Computed values

gas-phase conversion of SiHCl3 to SiCl3OC(CH3)(O) via protonolysis by CH3C(O)OH with release of H2 / r2SCAN-D4//ωB97X-D3(BJ) / ΔH of reaction at 298 K: -81.9 kJ mol⁻¹
amorphous In2O3, reaction In-O + H2 → In-H + H-O of one molecule with one In-O bond, at one 2.13 Å bond picked for a low transition state, with the attacked In bonded to 5 O, and the leaving O to 4 In at angles of 102°, 112° and 141° to the bond, with the molecule beside it, before it reacts / r2SCAN+rVV10 (remark: a learned potential made the glass; other bonds change too) / Bader effective charge of the In being attacked: 1.88 e / QTAIM charge of the leaving O atom: -1.22 e / Bader charge on the attacking H atom of the molecule: -0.08 e / Bader charge on the transferred H atom: 0.07 e
clean TiN(100) surface, In atom (in C2H6In; bonded to 2 C, and to N and Ti of the surface) of the adsorbed product of the step InMe3 → InMe2* + Me*, coverage 0.86 × 10¹⁴ cm⁻² / r2SCAN+rVV10 (remark: the product may have lower forms) / shortest In–C bond: 2.25 Å / maximum In–C bond length: 2.26 Å / distance from adsorbate In to the bonded surface N atom: 2.45 Å / distance from adsorbate In to the bonded surface Ti atom: 2.79 Å / z − z(top heavy atom of the adsorbate-free surface): 2.3 Å
monoclinic hafnium oxide, pair made of Ba incorporated on the Hf sublattice and a vacancy on the O sublattice (Ba_Hf–V_O), O sublattice position coordinated by 3 Hf atoms, mean separation 2.08 Å, total spin magnetization 0 μB (charge state +2), 1 μB (charge state +1) / HISS (remark: one charge is never the lowest (negative U); this method missed its lab check) / (2+/+) charge transition level above the VBM: 1.70 eV / (2+/+) charge transition level below the CBM: 4.87 eV